Calculated properties

AlAs (aluminium arsenide) (F-43m) (in uniaxial strain normal to (100), lateral lattice held) was studied in RPBE (remark: not checked against measurements), where its uniaxial-strain ideal strength σ_ideal at the first Cauchy stress maximum equals 20.0 GPa and its critical engineering strain εc at peak tensile stress equals 36 %.